First-principles data

| formula | space group | system | method | Seebeck coefficient at 900 K (doping 1e+18 per cm³) [μV/K] | Seebeck coefficient at 900 K (doping 1e+19 per cm³) [μV/K] | Seebeck coefficient at 900 K (doping 1e+20 per cm³) [μV/K] |
|---|---|---|---|---|---|---|
| monoclinic CaF6Mg2 | C2/m | electron carriers | HSE06+SOC | -566 | -369 | -182 |